First-principles data

Q: What does G0W0@r²SCAN give for BPSe2S2 [P-4]?
A: The smallest vertical quasi-particle gap at the G₀W₀ level with an r²SCAN reference is 2.91 eV and the ΔE_g (direct minus fundamental, G0W0 from r²SCAN) is 0.00 eV.

Q: What does G0W0@r²SCAN give for Rb2BeSiO4 [F-43m]?
A: The smallest vertical quasi-particle gap at the G₀W₀ level with an r²SCAN reference is 7.92 eV and the ΔE_g (direct minus fundamental, G0W0 from r²SCAN) is 0.01 eV.

Q: What does G0W0@r²SCAN give for Sr4Ca2Se3Cl6 [C2/m]?
A: The smallest vertical quasi-particle gap at the G₀W₀ level with an r²SCAN reference is 5.80 eV and the ΔE_g (direct minus fundamental, G0W0 from r²SCAN) is 0.06 eV.

Task: estimate the G0W0@r²SCAN result for Ba2PdO3 [Immm].
Answer: smallest vertical quasi-particle gap at the G₀W₀ level with an r²SCAN reference 2.24 eV and ΔE_g (direct minus fundamental, G0W0 from r²SCAN) 0.48 eV